First-principles data

bare TiN(100) versus amorphous SiO2 with 4.1 OH per nm², initial uptake of bis(ethylbenzene)molybdenum after the inhibitor aniline (100 Pa; a layer with a one-molecule gap in each cell wherever it stays), precursor partial pressure 10 Pa
functional: transition-state theory on rev-vdW-DF2//r2SCAN+rVV10 (no better than guessing on published processes)
remark: this method missed its lab check on sticking probabilities; first steps on ideal surfaces, not a film's selectivity; one patch of a glass that a learned potential made; the limits are for a further step that takes 1 s or no time; the slab has a lower form; this approach missed its lab check on selectivity; uptake on SiO2 is rough; uptake on TiN(100) is rough
lower limit of log10(uptake rate on TiN(100) / uptake rate on SiO2) at 150 °C: -10.5
lower limit of log10(uptake rate on TiN(100) / uptake rate on SiO2) at 250 °C: -8.5
lower limit of log10(uptake rate on TiN(100) / uptake rate on SiO2) at 350 °C: -6.8
upper limit of log10 of the uptake rate on TiN(100) over that on SiO2 at 150 °C: -8.2
upper limit of log10 of the uptake rate on TiN(100) over that on SiO2 at 250 °C: -4.0
upper limit of log10 of the uptake rate on TiN(100) over that on SiO2 at 350 °C: -0.7